Calculated properties

formula, space group, method, remark, result
tetragonal ZrTiSi2O8, #119, HSE06, doubtful: it includes the strain energy of another functional's geometry, mixing energy relative to ZrSiO4 and TiSiO4 in the I41/amd structure 24.45 meV/atom
monoclinic Ca2Mn2Ge2C, #12, PBEsol, -, B_0 81 GPa
rhombohedral Cs2PbSe2O8, #166, r2SCAN-L, -, V/N 17.9 A^3/atom
tetragonal LaIrGe, #129, PBEsol, -, V/N 21.3 A^3/atom